Calculated properties

| Compound | Symmetry | Method | Remark | Result |
|---|---|---|---|---|
| hexagonal Nb4C3As | P6_3/mmc | r2SCAN meta-GGA | - | mean energy of the filled arsenic 4p states measured from the Fermi level -4.16 eV |
| tetragonal CuAu3 | I4/mmm | r2SCAN meta-GGA | - | Fermi-level DOS including spin-orbit effects 0.26 per eV per atom |
| monoclinic Cs2Ag2UTe4 | C2/m | r2SCAN+rVV10 | - | shortest Ag–Te distance 2.82 angstrom; shortest U–Te distance 3.08 angstrom; shortest Cs–Te distance 3.67 angstrom |
| Y2Ru5AlSi2 | P4/mbm | r2SCAN meta-GGA | - | 3p orbital population per Si atom (occupied states) 2.6; mean energy of the filled silicon 3p states measured from the Fermi level -3.93 eV |
| tetragonal FeCoZnGe | I-4m2 | r2SCAN meta-GGA | - | shortest Co–Zn distance 2.51 angstrom; shortest Fe–Ge distance 2.51 angstrom; shortest Fe–Zn distance 2.51 angstrom |
| VNiPd | Imm2 | r2SCAN meta-GGA | metallic, and in good metals electrons carry most of the heat | K/G 2.57; longitudinal elastic wave velocity (v_l) 5.76 km/s; shear wave velocity 2.91 km/s; average elastic wave velocity v_m 3.27 km/s; Debye temp. 416 K; minimum lattice thermal conductivity κ_min 1.2 W m-1 K-1 |
| monoclinic C13H11CdCl2NO5 | P2_1 | r2SCAN+rVV10 | - | shortest Cd–O distance 2.33 angstrom; shortest Cd–Cl distance 2.56 angstrom |
| trigonal RbHg2UCl6 | P-3m1 | r2SCAN+rVV10 | - | enthalpy of formation -1.60 eV per atom |
| tetragonal PrBi2O4I | P4/mmm | r2SCAN meta-GGA | - | 5d orbital population per Pr atom (occupied states) 1.1; Pr 5d-band center vs. VBM (occupied states) -3.00 eV; 6s orbital population per Bi atom (occupied states) 1.8; Bi 6s-band center vs. VBM (occupied states) -8.69 eV; 6p orbital population per Bi atom (occupied states) 1.5; Bi 6p-band center vs. VBM (occupied states) -3.55 eV |
| tetragonal Ba2FeTeO6 | I4/mmm | r2SCAN+U | - | tellurium electric field gradient (V_zz) 6.11 ×10²¹ V/m²; tellurium electric field gradient (EFG) asymmetry parameter 0.00 |
| orthorhombic Mg2MnRhAs2 | Ibam | r2SCAN meta-GGA | - | DOS at E_F 0.51 per eV per atom |
| monoclinic Ba2Pd2Cu | C2/c | r2SCAN meta-GGA | - | 5p orbital population per Ba atom (occupied states) 6.0; mean energy of the filled barium 5p states measured from the Fermi level -14.13 eV; 4d orbital population per Pd atom (occupied states) 9.6; mean energy of the filled palladium 4d states measured from the Fermi level -2.92 eV; 3d orbital population per Cu atom (occupied states) 9.8; mean energy of the filled copper 3d states measured from the Fermi level -2.59 eV |